First-principles data

DFT-PBEsol gives the band of the bend of OH bonded to Si (mixed with the motion of the slab's own bonds; the lower in wavenumber of 2 such; one mode per cell) at the reacting site after the step O-HfCl3* + MeNH2 → O-HfCl2(NHMe)* + HCl (earlier: HfCl4 binds at O-H and loses Cl as HCl) on α-cristobalite SiO2(101) surface with 4.9 single silanol groups per nm² (lateral cell size 1.6 nm²) (remark: not checked against measurements; another conformer than in r2SCAN+rVV10; the product may have lower forms; less sure, as it couples to atoms that were held) an I_IR per cell (E ⊥ surface) of 83 km/mol.